[r2SCAN+D3(BJ)] Mg1 O6 Sn4 Zn1 (Cm, no. 8), freestanding sheet, 1-layer: cleaving energy = 0.35 J/m^2